Task: estimate the r²SCAN result for the (21-30) surface of SrAg4Au (P-6m2).
Answer: surface formation energy 0.9 J/m^2

Q: What does r²SCAN give for the (302) surface of LiCa3Ni8O16 (Pm)?
A: The surface formation energy is 1.3 J/m^2.

Q: What does r2SCAN+rVV10 give for the (10-11) surface plane of hexagonal GaAlGeSiAs₂ (P6₃mc) (remark: may be polar)?
A: The surface formation energy is 1.1 J/m^2.

Task: estimate the r2SCAN+U result for the (100) surface plane of orthorhombic Na₂LiMnF₅ (Ima2) (remark: perhaps lowered by a distortion).
Answer: surface formation energy 0.5 J/m^2

Q: What does r2SCAN+rVV10 give for the (01-1) surface of CsW2(NO2)F14 (P-1)?
A: The surface formation energy is 0.2 J/m^2.

Q: What does r²SCAN give for the (10-10) surface of VPd3 (P63/mmc)?
A: The surface formation energy is 1.7 J/m^2.

Q: What does r²SCAN give for the (101) surface plane of orthorhombic ReRuP (Pnma)?
A: The surface formation energy is 2.4 J/m^2.

Q: What does GGA-PBEsol give for the (105) surface of BaCu3AuTe2 (P4/nmm)?
A: The surface formation energy is 0.6 J/m^2.

Q: What does r²SCAN give for the (102) surface plane of orthorhombic ScGaAl₂O₆ (Pna2₁)?
A: The surface formation energy is 1.6 J/m^2.

Q: What does r2SCAN+D4 give for the (0001) surface plane of rhombohedral Zr₂PTe₂ (R-3m)?
A: The surface formation energy is 0.1 J/m^2.

Q: What does r2SCAN+rVV10 give for the (301) surface plane of triclinic Zn₁₂GaAl₃Sb₈Te₁₀ (P1) (remark: may be polar)?
A: The surface formation energy is 0.6 J/m^2.

Task: estimate the r²SCAN result for the (10-11) surface plane of hexagonal ScHf₂N₃ (P6₃mc).
Answer: surface formation energy 2.1 J/m^2